{"compound": "product complex of the gas-phase protolysis Ni(acac)2 + HI → Ni(acac)I + Hacac", "system": "triplet; Hacac: acetylacetone (enol), acac: acetylacetonate", "method": "ωB97X-D3(BJ)", "r(H–O) for the bond made in the reaction [angstrom]": 1.00, "Mayer bond order (MBO) of the H–O bond created during the reaction": 0.90}